Calculated properties

The (100) surface of Fe3Ni2 (C2/m) (5.7 Å film) was studied in DFT (PBEsol), where its surface energy γ equals 2.50 J/m^2.

Within DFT (PBE), In2AlPAs2(010) (Cm, #8) (film 4.1 angstroms in thickness) is found to have a surface energy γ of 0.46 J/m^2.

chalcopyrite AgInSe2(110) (film 4.3 angstroms in thickness) was studied in DFT-LDA, where its surface energy γ equals 0.39 J/m^2.

layered hexagonal AlN(0001) (film 6.3 angstroms in thickness) was studied in DFT (PBE), where its surface energy γ equals 0.76 J/m^2.

Ni2CuZn(110) (Fm-3m, #225) (film 6.1 angstroms in thickness) was studied in DFT (PBE), where its surface energy γ equals 1.68 J/m^2.

Within DFT (PBE), chalcopyrite AgInS2(110) (film 4.2 angstroms in thickness) is found to have a surface energy γ of 0.28 J/m^2.

Within MACE-MPA-0 (machine-learned potential), the (001) surface of CoPt (Pmma) (13.7 Å film) is found to have a surface energy γ of 1.77 J/m^2.

WCu(110) (Cmme, #67) (film 10.2 angstroms in thickness) was studied in DFT-LDA, where its surface energy γ equals 2.71 J/m^2.